Simulation summary

- pristine (111) face of Cu₂O, ordered monolayer of the carboxylic acid C13H10O2 (R-COOH → RCOO* + H*, R = biphenyl-4-yl, H* on a surface anion), areal density 3.23 nm⁻², 1-molecule supercell: rev-vdW-DF2 (remark: a non-stoichiometric surface may be more stable; protons moved, so the layer isn't quite the equation's product; includes a rearrangement of the surface) mean number of bonds to the surface 1 per molecule, bond length from the molecule's O to the surface's Cu 1.87 Å
- acid hydrolysis of the Si–O bond in the SiO₂ cluster model Si(OH)₃-OSi(OH)₃ by aqueous H₃O⁺, 4 additional explicit water molecules, 1 M etchant, associative mechanism: ωB97M-V/C-PCM//B3LYP-D4 (remark: this method missed its lab check; in ωB97M-V/SMD it lies below a neighboring minimum, so is no barrier from that side; probably too high, as the hydronium must stay beside the bond) Gibbs energy of the second transition state relative to the separated reactants (H transfer, 25 °C) 71.4 kJ/mol
- Si vacancy with added 2 H near the interface of SiO2 on 4H-SiC(11-20), d = 2.3 Å into 4H-SiC from interface 1: r²SCAN (remark: one site in one model; the defect moves or rebonds away from this site; not checked against measurements) binding energy (positive if bound) relative to 2 free H atoms (charge -1 before and after) 8.06 eV, binding energy (positive if bound) relative to 2 free H atoms (Fermi level at mid-gap of 4H-SiC) 7.36 eV
- tetragonal MoSi₂ [I4/mmm], C11b phase, pure shear stress on the (110) plane in the [11̄1] direction: RPBE (remark: the same calculation in r2SCAN missed its lab check) ideal shear strength (first peak of the true stress) 27.3 GPa
- diamond (111) face with all top-layer carbon atoms singly terminated by hydrogen, loss peak (mostly the C-H stretch of CH bonded to three C) in the infrared difference spectrum (after less before, reacting groups only, field normal to the surface, 20 cm-1 line width) of the step C-H* + MoO2Cl2 → C-MoO2Cl* + HCl, 0.9 nm² per periodic cell: r²SCAN+rVV10 (remark: not checked against measurements; the product may have lower forms) infrared intensity lost (per cell, as that of one line of the same height) 76 km/mol
- wurtzite GaN with B on 16.7% of the cation sites, (0001) film at -2% biaxial strain, one quasi-random Ga40B8N48 cell: r²SCAN+rVV10 effective coordination number of Ga 4.0, mean bond length of Ga 1.915 Å, effective coordination number of B 3.8, mean bond length of B 1.605 Å, effective coordination number of N 3.3, mean bond length of N 1.808 Å
- AlClI2 adsorbed on Al-terminated Al3Ta(110): r²SCAN+rVV10//rev-vdW-DF2 (remark: the same calculation in rev-vdW-DF2 missed its lab check) adsorption energy (negative if bound) -2.68 eV, formation energy (against Al(s), HCl(g), HI(g) and H2(g)) -5.60 eV
- H₂O* + O* → 2 OH* on the W(110) surface: RPBE//rev-vdW-DF2 (remark: a lower minimum lies just before the saddle) activation barrier from the separately adsorbed reactants 0.57 eV
- an O vacancy in amorphous InGaZnO4 of low density (5.24 g/cm³): r²SCAN (remark: a learned potential made the glass; not checked against measurements) standard deviation over sites of the lowest single-hop barrier (charge +2, the vacancy moves) 0.30 eV
- (0001) face of bare cobalt, ordered monolayer of the phosphonic acid C11H25O3P (R-PO(OH)2 → RPO3H* + ½ H2, R = undecyl): r²SCAN+rVV10 on rev-vdW-DF2 geometries (remark: this kind of calculation missed its lab check) packing density with the lowest energy per molecule (out of 3.17, 3.81 and 4.76) 3.81 molecules/nm²
- cristobalite-like GeSe₂ [I4̄2d], W_Ge center, Δμ_i = 0 for all elements, relative to the elemental phases: r²SCAN+rVV10 with HSE06 band edges (remark: not checked against measurements) formation energy with Fermi level in mid gap 1.30 eV, most stable charge with Fermi level in mid gap 0.00 e
- amorphous SiOCN with 11 at.% H (Si₄₀O₄₀N₁₈C₁₀H₁₄ model), reaction Si-C + H2 → Si-H + H-C of one molecule with one Si-C bond, for one 1.98 Å Si–C bond selected for low product energy, attacked Si coordinated by 3 O and 1 C, leaving C by 2 H and 2 Si, at 101°, 102° and 140° to the breaking bond: PBE0-D3(BJ) on r²SCAN+rVV10 geometries (remark: not checked against measurements; the glass is a bond-switching model) energy of the molecule beside the bond before it reacts (relative to the free gas and the empty glass) -0.16 eV
- a shorted capacitor of polar (Pca21) Hf0.5Zr0.5O2 (001) between N-ended TaN(111) electrodes, 8 cation planes thick, ordered alloy, rock-salt TaN strained to fit the film, abrupt single-domain model, polarization counted from cubic fluorite, polarity named as it started: r²SCAN+rVV10 (remark: not checked against measurements) mean out-of-plane polar cation-anion offset in the bulk 0.29 Å
- the fcc Ir(111) / 4 atomic planes of rock-salt TaN(001) / fcc Ir(111) junction, listed from the bottom up, matched at 15:10:15 surface cells, strained by up to 1.5%, each crystal's close-packed rows turned from the last one's by 4° then 4°, the two leads twinned: PBEsol + Landauer transport (remark: the same calculation in r2SCAN missed its lab check on sharp joins of pure metals; an idealized interface) specific resistance 5.88 fΩ m², mean electron reflection probability 91.8 %, Landauer conductance per area 0.1563 ×10¹⁵ S/m²
- c-Si, Cd_Si center, charge 0, spin 1, about C3v symmetry, nucleus: Si with 4 Si at 2.33 to 2.36 Å, 4.71 Å from the atom with the most spin, mean of 3 alike: HSE06 (remark: the ground state is unsure; the isotropic part lacks core polarization) isotropic ²⁹Si hyperfine coupling a -2.14 MHz, axial ²⁹Si hyperfine coupling b (A∥ = a + 2b) -1.04 MHz
- fluorinated anatase TiO₂ (101) slab with 10.3 F atoms per square nanometre, reaction Ti(CH3)3* + F* → Ti vacancy + TiF(CH3)3(g) at a top Ti atom (originally bonded to 4 O and 2 F), 1.16 nm² slab cell: HSE06-D3(BJ)//r²SCAN+rVV10 (remark: not checked against measurements; a state may be metastable) desorption energy of the etch product 2.14 eV
- a-HfO₂ slab with 6.7 surface OH per nm², reaction O-H* + MoCl5 → O-MoCl4* + HCl at a full inhibitor layer of acetic acid (bound by AcOH + OH* → C2H3O2* + H2O; 6.7 per nm²), less one molecule per cell,, in-plane cell area 1.19 nm²: r²SCAN+rVV10 (remark: not checked against measurements; a surface atom is drawn up, over an unknown barrier; from a constrained structure, not a true saddle; one patch of a glass that a learned potential made) transition-state energy (relative to the separated reactants) 1.44 eV, activation barrier (from the adsorbed state) 2.93 eV, shift of the transition-state energy by the inhibitor (inhibited less uninhibited surface, each at its best site) 3.39 eV
- isolated system of one neutral cadmium atom and one neutral xenon atom, lowest-lying electronic state obtained: scalar-relativistic r²SCAN highest occupied orbital energy (2.4 Å apart) -4.41 eV, highest occupied orbital energy (2.6 Å apart) -4.69 eV, highest occupied orbital energy (2.8 Å apart) -4.95 eV, highest occupied orbital energy (3 Å apart) -5.18 eV, highest occupied orbital energy (3.25 Å apart) -5.40 eV, highest occupied orbital energy (3.5 Å apart) -5.57 eV
- clean 2×1-reconstructed Si(001) with two top layers of Ge, reaction SiHCl3(g) → SiHCl2* + Cl* (dissociative adsorption; the two halves go to the two atoms of one dimer) at whichever two nearby dimer atoms give the lowest path (bare Ge and bare Ge), in-plane supercell area 2.36 nm²: transition-state theory on RPBE//r²SCAN+rVV10 (remark: r2SCAN+rVV10 missed its lab check on barriers) log10 of the rate of crossing the barrier in s⁻¹ (from the gas at 1 Torr, per free site, 400 °C) -5.3, log10 of the rate of crossing the barrier in s⁻¹ (from the gas at 1 Torr, per free site, 600 °C) -3.8, log10 of the rate of crossing the barrier in s⁻¹ (from the gas at 1 Torr, per free site, 800 °C) -2.9, log10 of the rate of crossing the barrier in s⁻¹ (from the gas at 1 Torr, per free site, 1000 °C) -2.2
- an O vacancy holding one H in amorphous In-Ga oxide (In:Ga = 3:1), charge +1, with H bonded to In at 1.92 Å, In at 2.02 Å, and 2.69 Å from the nearest O: r²SCAN (remark: a learned potential made the glass; this method's wavenumbers just missed their lab check) highest harmonic wavenumber of H 1236 cm-1, Bader charge of H -0.45 e
- amorphous oxide with a metal composition of In:Ga:Zn = 1:1:2, O atom (of a hydroxyl; neighbours Zn at 2.13 Å (which has 4 O), In at 2.17 Å (5 O), In at 2.39 Å (5 O); H at 1.018 Å; 1.02 Å from the defect) at interstitial H (charge +1; as a hydroxyl; nearest metals In at 2.5 Å, Zn at 2.5 Å, In at 2.7 Å, In at 2.7 Å and Zn at 2.7 Å): r²SCAN (remark: such values missed their lab check; a learned potential made the glass) quadrupole coupling C_Q of ¹⁷O -2.66 MHz, field-gradient asymmetry η 0.26
- gas-phase dissociative ionization e⁻ + HfCp(OMe) → HfCp + OCH3⁺ (rearranged) + 2 e⁻: r²SCAN-D4//ωB97X-D3(BJ) (remark: not checked against measurements) thermochemical threshold energy at 0 K 12.59 eV
- In-Ga-O in the amorphous phase (In:Ga at. ratio 2:1), O atom (bonded to 4 In; 3.69 Å from the defect) at interstitial H (charge -1; as H on metal; nearest metals In at 1.9 Å, In at 2.0 Å, In at 2.4 Å, Ga at 2.7 Å and Ga at 3.2 Å): r²SCAN (remark: such values missed their lab check; a learned potential made the glass; usually not the lowest form at this charge) quadrupole coupling C_Q of ¹⁷O -2.43 MHz, field-gradient asymmetry η 0.55
- SiCl₂I₂(ads) on TiSi(210) (Si-term., b < c < a): rev-vdW-DF2 (remark: this method missed its lab check on binding energies; an adsorbate has partly split; some starts fell apart, so it may be short-lived) harmonic free energy of adsorption at 10 Pa (200 °C) -0.77 eV, harmonic free energy of adsorption at 10 Pa (300 °C) -0.51 eV, harmonic free energy of adsorption at 10 Pa (400 °C) -0.25 eV
- monoclinic ZrO₂ [P2₁/c], S_O center, O site with 3 Zr ligands, mean bond length 2.09 Å, net spin moment 1 μB when the charge is +1 and 0 μB when it is 0: HSE06 (remark: it has rearranged away from the named sites; one charge is never the lowest (negative U); such barriers missed their lab check, and real ones can be far lower) classical capture barrier from the configuration-coordinate curves (electron capture at charge +1) 0.81 eV, Marcus capture barrier (electron capture at charge +1) 1.20 eV
- polar orthorhombic ZrO₂ (space group 29) with cation-site Ba at 3.12% and compensating O vacancies on 1.56% of the O sublattice, Zr₃₁BaO₆₃ SQS (one configuration), (111) film strained biaxially by 0%, collective polarization reversal, o-t-o path: HSE06 on r²SCAN+rVV10 geometries (remark: not checked against measurements; the reversed state isn't stable) barrier to reach the tetragonal phase 33.9 meV per formula unit
- polar orthorhombic HfO₂ (space group 29) with cation-site Pr at 12.5% and compensating O vacancies on 3.12% of the O sublattice, relaxed lattice parameters and positions (zero stress), one Hf₂₈Pr₄O₆₂ SQS, no configurational averaging: r²SCAN+rVV10 (remark: the polar phase is strongly distorted) effective coordination number of Pr 7.3, mean bond length of Pr 2.395 Å, effective coordination number of Hf 6.5, mean bond length of Hf 2.129 Å, effective coordination number of O 3.3, mean bond length of O 2.145 Å
- one Ir atom on a free-standing 1H-MoSe₂ sheet with an isolated Mo vacancy, at the site where it adsorbs: r²SCAN+rVV10 (remark: this method missed its lab check) distance from the sheet's mid-plane 2.41 Å
- molybdenum (110) substrate carrying an adsorbed layer of atomic bromine, slab cell with a surface area of 1.12 nm²: r²SCAN+rVV10//rev-vdW-DF2 mean formation energy per adsorbate (8.0 per nm², against Br2(g)) -2.76 eV, mean formation energy per adsorbate (8.9 per nm², against Br2(g)) -2.60 eV, mean formation energy per adsorbate (10.7 per nm², against Br2(g)) -2.24 eV
- exit-channel complex of the gas-phase IrF₆ + BCl₃ → IrClF₅ + BCl₂F ligand exchange, spin quartet: ωB97X-D3(BJ) Ir-F distance (bond that the reaction breaks) 3.48 Å, Ir-F Mayer bond order (bond that the reaction breaks) 0.00, B-Cl distance (bond that the reaction breaks) 3.29 Å, B-Cl Mayer bond order (bond that the reaction breaks) 0.00, Ir-Cl distance (bond that the reaction forms) 2.31 Å, Ir-Cl Mayer bond order (bond that the reaction forms) 0.74
- vacuum-separated Hf₀.₅Zr₀.₅O₂ (110) slab containing 2 cation planes and constructed from the tetragonal structure (space group P42/nmc), indexed with a = 3.6 Å, b = 3.6 Å, c = 5.2 Å, alternating Hf/Zr layers, coverage of 2 H₂O per 26 Å² surface cell on each side: LDA on r²SCAN+rVV10 geometries (remark: the same calculation in r2SCAN+rVV10 missed its lab check; the bare film was held to its symmetry) energy change from the bare film (per H2O taken up, negative if favorable) -3.141 eV
- HBr-induced splitting of InCl₂(H₂O)-SbH₂ (InSb model cluster) at its In–Sb bond under aqueous conditions, with 3 extra waters treated explicitly, 1 mol L⁻¹ preassembled etchant, metal first coordinates the incoming group: r²SCAN-D4/SMD//B3LYP-D4 (remark: this method missed its lab check; includes the metal's uptake of water; the metal may hold too few waters) Gibbs energy of the reactant complex relative to the separated reactants (25 °C) 19.6 kJ/mol, Gibbs energy of the first transition state relative to the separated reactants (In-Br forms, 25 °C) 29.1 kJ/mol, Gibbs energy of the first intermediate relative to the separated reactants (with the bond whole and a new group other than water on the metal, 25 °C) -13.4 kJ/mol, Gibbs energy of the second transition state relative to the separated reactants (H transfer, 25 °C) 67.8 kJ/mol, Gibbs energy of the second intermediate relative to the separated reactants (with the bond whole and a new group other than water on the metal, 25 °C) 26.4 kJ/mol, Gibbs energy of the third transition state relative to the separated reactants (In-Sb breaks, 25 °C) 32.9 kJ/mol